Ce2CoSi3 [#191]; r²SCAN; occupation n_3p per Si atom: 2.8; occupied Si 3p band center relative to the Fermi level: -3.05 eV
CsFePO4·6H2O [#44]; r²SCAN+U shifted to the HSE06 gap; static refractive index n(0): 1.53; electronic part of the relative permittivity (εel): 2.35; refractive index n (λ = 589 nm): 1.55; optical birefringence (λ → ∞): 0.011; optical birefringence at 589 nm: 0.011; νd: 66
CaLaZn2Si2 [P-3m1]; r²SCAN; reflectance at 450 nm: 40 %; reflectance at 550 nm: 50 %; reflectance at 633 nm: 50 %; reflectance at 650 nm: 50 %
C11H9ClN4O4 [P-1]; r²SCAN+rVV10; electric field gradient Vzz at Cl: 35.8 ×10²¹ V/m²; η of the EFG at Cl: 0.12; Cl quadrupolar coupling magnitude: 70.7 MHz; position of the highest-frequency peak in the chlorine NQR spectrum: 35.4 MHz